HSE06 gives tetragonal Hf2 Mg2 Pd1 (space group I4/mmm, No. 139) a formation energy of -0.1 eV atom⁻¹.
LDA gives rhombohedral ordered In0.8Al0.2P (space group R3m, No. 160) (remark: doubtful: it includes the strain energy of another functional's geometry) a formation energy of -0.3 eV atom⁻¹.
PET-OMAD-S (machine-learned potential) predicts that tetragonal Ge1 Ti1 W1 (space group P4/nmm, No. 129) has a formation energy of -0.1 eV atom⁻¹.
HSE06 gives cubic Al1 Ge1 W6 (space group Pm-3, No. 200) a formation energy of 0.0 eV atom⁻¹.
PET-OMat-S (machine-learned potential) predicts that Nb4Cr (space group I4/m) has a formation energy of 0.1 eV atom⁻¹.
WC predicts that monoclinic Ba1 O9 Si4 (space group C2, No. 5) (remark: doubtful: it includes the strain energy of another functional's geometry) has a formation energy of -2.8 eV atom⁻¹.
optB86b-vdW predicts that tetragonal Pt1 V1 (space group P4/mmm, No. 123) has a formation energy of -0.6 eV atom⁻¹.
HSE06 predicts that LaZrNi2Ge2 (space group P-3m1) has a formation energy of -0.9 eV atom⁻¹.
LDA gives tetragonal Al6 Ga1 P7 (space group I-4m2, No. 119) a formation energy of -0.6 eV atom⁻¹.
r2SCAN+SOC gives orthorhombic Ge2 Mo1 Si2 Ti1 (space group Amm2, No. 38) a formation energy of -0.3 eV atom⁻¹.
optB88-vdW gives trigonal ordered Sn0.375Ge0.375Si0.25 (space group P3m1, No. 156) a formation energy of 0.1 eV atom⁻¹.
optB86b-vdW gives rhombohedral Cu1 Ni2 Pd1 Sc4 (space group R-3m, No. 166) (remark: doubtful: it includes the strain energy of another functional's geometry) a formation energy of -0.6 eV atom⁻¹.